Calculated properties

| Crystal | Symmetry | Case | Functional | Remark | Result |
|---|---|---|---|---|---|
| ordered InP<sub>0.375</sub>As<sub>0.625</sub> | #3 | Sn replacing In (site 5 of 5), 12.5% Sn | DFT-LDA | - | calculated E<sub>LUMO</sub> − E<sub>HOMO</sub> 0.000 eV |
| MoSSe | - | Cl substituting for Se in a sheet, 14.3% Cl | DFT (PBE) | - | calculated E<sub>LUMO</sub> − E<sub>HOMO</sub> 0.000 eV |
| Mg4STe3 | P3m1 | Bi substituting for Te (site 2 of 3), 1 in 12 | HSE06 hybrid DFT | - | calculated E<sub>LUMO</sub> − E<sub>HOMO</sub> 0.000 eV |
| zincblende cadmium(II) oxide | - | neutral Li interstitial defect, 32-atom cell | PBE+D3(BJ) | - | calculated E<sub>LUMO</sub> − E<sub>HOMO</sub> 0.000 eV |
| Al1 As2 Ga2 Sb1 | #156 | Zn replacing Ga (next to 1 As and 3 Sb), 12.5% Zn | DFT-LDA | - | calculated E<sub>LUMO</sub> − E<sub>HOMO</sub> 0.000 eV |
| carborundum (SiC) | #36 | In replacing Si (site 2 of 2), under +2% of biaxial strain in the (11-20) plane, 25% In | HSE06 hybrid DFT | - | calculated E<sub>LUMO</sub> − E<sub>HOMO</sub> 0.000 eV |
| Ge6 Si7 Sn1 | #8 | - | DFT (PBEsol) | - | calculated E<sub>LUMO</sub> − E<sub>HOMO</sub> 0.000 eV |
| molybdenum(IV) telluride (MoTe<sub>2</sub>) | - | Sb replacing Te in a sheet, 12.5% Sb | HSE06 hybrid DFT | - | calculated E<sub>LUMO</sub> − E<sub>HOMO</sub> 0.000 eV |
| As1 Na1 Zn1 | #129 | neutral Na antisite on the As site, under +2.25% of biaxial strain in the (001) plane, 24-atom cell | DFT-LDA | - | calculated E<sub>LUMO</sub> − E<sub>HOMO</sub> 0.000 eV |
| Cs2 O8 Rb1 Ta1 | #121 | F replacing O (7-fold site), 1 in 16 | DFT-LDA | - | calculated E<sub>LUMO</sub> − E<sub>HOMO</sub> 0.030 eV |
| ordered In<sub>0.875</sub>Ga<sub>0.125</sub>N | #156 | neutral In vacancy (site 1 of 7), 48-atom cell | PBE+D3 | - | calculated E<sub>LUMO</sub> − E<sub>HOMO</sub> 0.033 eV |
| CrSiTe3 | R-3 | P substituting for Te, 1 in 18 | DFT-LDA | - | calculated E<sub>LUMO</sub> − E<sub>HOMO</sub> 0.028 eV |
| As1 Hf12 S20 Se3 | #146 | - | PBE0 | - | calculated E<sub>LUMO</sub> − E<sub>HOMO</sub> 1.166 eV; largest atomic spin magnetic moment 0.326 Bohr magnetons |
| Ni1 P4 Si3 | #121 | neutral Si self-interstitial, 32-atom cell | DFT-LDA | - | calculated E<sub>LUMO</sub> − E<sub>HOMO</sub> 0.000 eV |
| Ir2 O7 Pb2 | #227 | neutral O vacancy (4-fold site), 44-atom cell | DFT-LDA | - | calculated E<sub>LUMO</sub> − E<sub>HOMO</sub> 0.000 eV |
| Mo1 S1 Te3 W1 | #164 | - | DFT-LDA | - | calculated E<sub>LUMO</sub> − E<sub>HOMO</sub> 0.000 eV |
| ε-InSe | P-6m2 | neutral In vacancy (site 2 of 2), 32-atom cell | PBE+D4 | doubtful: the moment doesn't fit the electron count, so bands are partly filled on this k-mesh | calculated E<sub>LUMO</sub> − E<sub>HOMO</sub> 0.000 eV |
| zinc silicon nitride (ZnSiN<sub>2</sub>) | #160 | Cu replacing Zn, 1 in 7 | DFT (PBE) | - | calculated E<sub>LUMO</sub> − E<sub>HOMO</sub> 0.000 eV |
| ordered Ge<sub>0.25</sub>Si<sub>0.75</sub> | #160 | Al replacing Ge, 1 in 7 | GFN1-xTB (tight binding) | - | calculated E<sub>LUMO</sub> − E<sub>HOMO</sub> 0.000 eV |
| elemental selenium (Se) | #152 | Sb substitutional, under -0.8% of biaxial strain in the (0001) plane, 1 in 27 | r2SCAN meta-GGA | - | calculated E<sub>LUMO</sub> − E<sub>HOMO</sub> 0.000 eV |
| bismuth arsenide (BiAs) | #160 | - | HSE06 hybrid DFT | - | calculated E<sub>LUMO</sub> − E<sub>HOMO</sub> 0.025 eV |
| Ba2 Cd1 Ge4 Si1 Sr1 | #8 | neutral Sr antisite on the Ba site (13-fold site), 27-atom cell | DFT (PBEsol) | - | calculated E<sub>LUMO</sub> − E<sub>HOMO</sub> 0.000 eV |
| caesium lithium sulphate (CsLiSO<sub>4</sub>) | #173 | neutral S vacancy, 28-atom cell | PBE0@PBE | - | calculated E<sub>LUMO</sub> − E<sub>HOMO</sub> 3.590 eV; net μ<sub>spin</sub> per cell 6 Bohr magnetons; largest atomic spin magnetic moment 0.930 Bohr magnetons |
| ordered Sn<sub>0.25</sub>Si<sub>0.25</sub>Ge<sub>0.5</sub> | #115 | neutral Sn vacancy, 32-atom cell | DFT (PBEsol) | - | calculated E<sub>LUMO</sub> − E<sub>HOMO</sub> 0.000 eV |
| wurtzite indium(III) arsenide | #186 | neutral As self-interstitial, 36-atom cell | r2SCAN meta-GGA | - | calculated E<sub>LUMO</sub> − E<sub>HOMO</sub> 0.000 eV |
| elemental silicon (Si) | #206 | H substitutional, 1 in 32 | DFT (PBE) | - | calculated E<sub>LUMO</sub> − E<sub>HOMO</sub> 0.000 eV |
| Ge1 Se6 Sn2 | #162 | neutral Sn antisite on the Se site, 27-atom cell | DFT-LDA | - | calculated E<sub>LUMO</sub> − E<sub>HOMO</sub> 0.000 eV |
| ordered Sn<sub>0.125</sub>Ge<sub>0.125</sub>Si<sub>0.75</sub> | #160 | neutral Sn vacancy, 32-atom cell | r2SCAN meta-GGA | doubtful: the moment doesn't fit the electron count, so bands are partly filled on this k-mesh | calculated E<sub>LUMO</sub> − E<sub>HOMO</sub> 0.000 eV |
| Sn3Si5 | Pm | - | DFT (PBEsol) | - | calculated E<sub>LUMO</sub> − E<sub>HOMO</sub> 0.000 eV |
| C1 Rh3 Y1 | #221 | neutral Y vacancy, 40-atom cell | vdW-DF-cx | - | calculated E<sub>LUMO</sub> − E<sub>HOMO</sub> 0.000 eV |
| Mo1 S2 Se2 W1 | #156 | neutral S antisite on the Mo site, 24-atom cell | HSE06 hybrid DFT | doubtful: the step to a band edge, which was taken from another method's bands, may not hold here | calculated E<sub>LUMO</sub> − E<sub>HOMO</sub> 0.000 eV |
| Mg4 S1 Se1 Te2 | #6 | P replacing Se, 1 in 4 | PBE0 | - | calculated E<sub>LUMO</sub> − E<sub>HOMO</sub> 0.000 eV; largest atomic spin magnetic moment 0.146 Bohr magnetons |